Computed values

| Formula | Case | Theory | Remark | Result |
|---|---|---|---|---|
| a-In-Zn-O (cation ratio In:Zn = 1:1) | 12 non-hydroxyl O atoms (those within 4 Å of the defect) at interstitial H (charge -1; as a hydroxyl; nearest metals Zn at 2.3 Å, In at 2.5 Å, Zn at 2.5 Å, Zn at 2.7 Å and In at 3.0 Å) | r2SCAN | not checked against measurements; a learned potential made the glass; it may ionize in a larger cell; metals trap two of the electrons, and in HSE06 such forms are almost never as stable as charge +1; includes a lasting rearrangement of the glass; without the cell's charged background, about 0.2 eV higher per unit of positive charge | mean initial-state O 1s binding-energy shift (relative to the same atoms without the defect) 0.04 eV |
| amorphous In2O3 | 11 O atoms (those within 4 Å of the defect) at an O vacancy (charge 0; the missing O was bonded to 4 In; nearest metals In at 2.0 Å, In at 2.2 Å, In at 2.5 Å, In at 2.5 Å and In at 3.4 Å) | r2SCAN | not checked against measurements; a learned potential made the glass; it may ionize in a larger cell | mean initial-state O 1s binding-energy shift (relative to the same atoms without the defect) 0.18 eV |
| a-In-Ga-O (cation ratio In:Ga = 3:1) | 16 O atoms (those within 4 Å of the defect) at an O vacancy with one H 2.3 Å away (charge -1; as H on metal; the missing O was bonded to 3 In; the metals nearest to the vacant site are In at 1.3 Å, In at 2.0 Å, In at 2.5 Å, In at 3.7 Å and In at 3.8 Å) | r2SCAN | not checked against measurements; a learned potential made the glass; the structure isn't a minimum in HSE06; it may ionize in a larger cell; metals trap two of the electrons, and in HSE06 such forms are almost never as stable as charge +1; without the cell's charged background, about 0.2 eV higher per unit of positive charge | mean initial-state O 1s binding-energy shift (relative to the same atoms without the defect) -0.03 eV |
| amorphous In-Ga-Zn oxide (In:Ga:Zn = 3:1:1) | 98 O atoms, defect-free, quenched sample 5 | r2SCAN | not checked against measurements; a learned potential made the glass | mean initial-state O 1s binding-energy shift (of the 20 bonded to 2 In and 1 Ga, relative to the mean of all) -0.07 eV; mean initial-state O 1s binding-energy shift (of the 4 bonded to 2 In and 2 Ga, relative to the mean of all) 0.35 eV; mean initial-state O 1s binding-energy shift (of the 6 bonded to 2 In, 1 Ga and 1 Zn, relative to the mean of all) 0.23 eV; mean initial-state O 1s binding-energy shift (of the 5 bonded to 2 In and 1 Zn, relative to the mean of all) -0.09 eV; mean initial-state O 1s binding-energy shift (of the 5 bonded to 2 In and 2 Zn, relative to the mean of all) -0.01 eV; mean initial-state O 1s binding-energy shift (of the 13 bonded to 3 In, relative to the mean of all) -0.28 eV |
| a-InGaZnO (In:Ga:Zn = 3:2:1) | 23 O atoms (those within 4 Å of the defect) at an O vacancy holding two H (charge 0; as two H on metals; the missing O was bonded to 2 In, 1 Ga and 1 Zn; nearest metals Zn at 1.7 Å, Ga at 2.0 Å, In at 2.8 Å, In at 2.8 Å and In at 3.2 Å) | r2SCAN | not checked against measurements; a learned potential made the glass; includes a lasting rearrangement of the glass | mean initial-state O 1s binding-energy shift (relative to the same atoms without the defect) 0.01 eV |
| a-In-Zn-O (cation ratio In:Zn = 5:1) | 13 O atoms (those within 4 Å of the defect) at an O vacancy (charge +2; the missing O was bonded to 2 In and 1 Zn; nearest metals Zn at 2.3 Å, In at 2.3 Å, In at 2.5 Å, Zn at 3.0 Å and Zn at 3.1 Å) | r2SCAN | not checked against measurements; a learned potential made the glass; without the cell's charged background, about 0.2 eV higher per unit of positive charge | mean initial-state O 1s binding-energy shift (relative to the same atoms without the defect) 0.26 eV |
| a-In-Ga-O (cation ratio In:Ga = 1:5) | 11 O atoms (those within 4 Å of the defect) at an O vacancy (charge +2; the missing O was bonded to 1 In and 2 Ga; nearest metals In at 1.9 Å, Ga at 2.0 Å, Ga at 2.6 Å, Ga at 2.7 Å and In at 3.3 Å) | r2SCAN | not checked against measurements; a learned potential made the glass; includes a lasting rearrangement of the glass; without the cell's charged background, about 0.2 eV higher per unit of positive charge | mean initial-state O 1s binding-energy shift (relative to the same atoms without the defect) 0.30 eV |
| a-In-Zn-O (cation ratio In:Zn = 1:5) | 11 non-hydroxyl O atoms (those within 4 Å of the defect) at interstitial H (charge -1; as a hydroxyl; nearest metals Zn at 2.4 Å, Zn at 2.4 Å, Zn at 2.5 Å, Zn at 2.6 Å and Zn at 2.6 Å) | r2SCAN | not checked against measurements; a learned potential made the glass; it may ionize in a larger cell; metals trap two of the electrons, and in HSE06 such forms are almost never as stable as charge +1; includes a lasting rearrangement of the glass; without the cell's charged background, about 0.2 eV higher per unit of positive charge | mean initial-state O 1s binding-energy shift (relative to the same atoms without the defect) 0.04 eV |
| a-InGaZnO (In:Ga:Zn = 1:3:2) | 17 O atoms (those within 4 Å of the defect) at an O vacancy holding two H (charge 0; as two H on metals; the missing O was bonded to 1 Ga and 3 Zn; nearest metals Zn at 1.7 Å, Zn at 2.0 Å, Ga at 2.3 Å, Zn at 2.9 Å and Ga at 3.2 Å) | r2SCAN | not checked against measurements; a learned potential made the glass | mean initial-state O 1s binding-energy shift (relative to the same atoms without the defect) -0.04 eV |
| a-InGaZnO (In:Ga:Zn = 5:1:3) | 12 non-hydroxyl O atoms (those within 4 Å of the defect) at interstitial H (charge -1; as a hydroxyl; nearest metals Zn at 2.5 Å, Zn at 2.8 Å, In at 2.8 Å, In at 2.8 Å and Zn at 2.8 Å) | r2SCAN | not checked against measurements; a learned potential made the glass; it may ionize in a larger cell; metals trap two of the electrons, and in HSE06 such forms are almost never as stable as charge +1; includes a lasting rearrangement of the glass; without the cell's charged background, about 0.2 eV higher per unit of positive charge | mean initial-state O 1s binding-energy shift (relative to the same atoms without the defect) 0.12 eV |
| amorphous In-Ga-Zn oxide (In:Ga:Zn = 1:4:1) | 12 O atoms (those within 4 Å of the defect) at an O vacancy (charge 0; the missing O was bonded to 3 Ga; nearest metals Ga at 1.2 Å, Ga at 1.7 Å, Ga at 3.0 Å, Zn at 3.1 Å and Ga at 3.5 Å) | r2SCAN | not checked against measurements; a learned potential made the glass | mean initial-state O 1s binding-energy shift (relative to the same atoms without the defect) -0.02 eV |
| a-InGaZnO (In:Ga:Zn = 1:2:1) | 13 O atoms (those within 4 Å of the defect) at an O vacancy (charge 0; the missing O was bonded to 2 Ga and 2 Zn; nearest metals Ga at 1.3 Å, Zn at 1.8 Å, Zn at 2.0 Å, Ga at 2.4 Å and Ga at 3.2 Å) | r2SCAN | not checked against measurements; a learned potential made the glass; includes a lasting rearrangement of the glass | mean initial-state O 1s binding-energy shift (relative to the same atoms without the defect) 0.03 eV |
| a-Al2O3 between platinum (111) contacts | model's 64 O atoms bonded to three Al in the amorphous Al2O3 in a stack | PBEsol on r²SCAN geometries | atoms' shifts narrowly missed their lab check; one small model of the interface; the shift's zero is unsure by a few tenths of an eV | mean initial-state O 1s binding-energy shift (relative to the mean line 3 to 5.5 Å from the metal in the amorphous Al2O3) 0.24 eV; lowest initial-state O 1s binding-energy shift (relative to the mean line 3 to 5.5 Å from the metal in the amorphous Al2O3) -0.92 eV; highest initial-state O 1s binding-energy shift (relative to the mean line 3 to 5.5 Å from the metal in the amorphous Al2O3) 0.97 eV |
| a-Ga-Zn-O (cation ratio Ga:Zn = 2:1) | 18 O atoms (those within 4 Å of the defect) at an O vacancy with one H 2.5 Å away (charge -1; as H on metal; the missing O was bonded to 2 Ga and 2 Zn; the metals nearest to the vacant site are Zn at 1.6 Å, Ga at 2.1 Å, Ga at 2.2 Å, Zn at 2.4 Å and Ga at 3.6 Å) | r2SCAN | not checked against measurements; a learned potential made the glass; metals trap two of the electrons; without the cell's charged background, about 0.2 eV higher per unit of positive charge | mean initial-state O 1s binding-energy shift (relative to the same atoms without the defect) -0.10 eV |
| a-InGaZnO (In:Ga:Zn = 2:1:1) | 12 O atoms (those within 4 Å of the defect) at interstitial H (charge -1; as H on metal; nearest metals In at 1.8 Å, In at 2.1 Å, In at 2.8 Å, Ga at 3.1 Å and In at 3.2 Å) | r2SCAN | not checked against measurements; a learned potential made the glass; usually not the lowest form at this charge; without the cell's charged background, about 0.2 eV higher per unit of positive charge | mean initial-state O 1s binding-energy shift (relative to the same atoms without the defect) -0.17 eV |
| a-Ga-Zn-O (cation ratio Ga:Zn = 1:2) | 84 O atoms, undefected host, quenched structure no. 5 | r2SCAN | not checked against measurements; a learned potential made the glass | mean initial-state O 1s binding-energy shift (of the 15 bonded to 2 Ga and 1 Zn, relative to the mean of all) 0.08 eV; mean initial-state O 1s binding-energy shift (of the 7 bonded to 2 Ga and 2 Zn, relative to the mean of all) 0.19 eV; mean initial-state O 1s binding-energy shift (of the 4 bonded to 3 Ga, relative to the mean of all) -0.06 eV; mean initial-state O 1s binding-energy shift (of the 23 bonded to 1 Ga and 2 Zn, relative to the mean of all) -0.30 eV; mean initial-state O 1s binding-energy shift (of the 24 bonded to 1 Ga and 3 Zn, relative to the mean of all) 0.18 eV; mean initial-state O 1s binding-energy shift (of the 9 bonded to 4 Zn, relative to the mean of all) 0.03 eV |